compound; symmetry; system; method; remark; change in the relaxed work of separation per Al atom (its segregation energy from the crystal to the new surface, negative if it embrittles) [eV]; relative change in the relaxed work of separation (from the pure crystal's) [%]
ruthenium; P6_3/mmc; brittle cleavage along a (0001) sheet of Al solutes occupying Ru lattice sites, Γ_Al = 3.95 nm⁻² (1 per 4 primitive 2D cells), cell charge q = 0, cleaved between atomic planes spaced by 2.13 Å; RPBE on rescaled r²SCAN geometries; "the same calculation in r2SCAN missed its lab check; may be of another magnetic state"; -0.77; -9.8